[DFT-r2SCAN] amorphous In-Zn-O with In:Zn = 1:1, O atom (bonded to 1 In and 3 Zn; 2.85 Å from the defect) at interstitial H (charge -1; as H on metal; nearest metals Zn at 1.6 Å, In at 1.9 Å, Zn at 2.4 Å, Zn at 2.7 Å and In at 2.8 Å) (remark: such values missed their lab check; a learned potential made the glass; usually not the lowest form at this charge): ¹⁷O quadrupole coupling C_Q (eQV_zz/h) = 2.57 MHz, EFG asymmetry parameter η = 0.63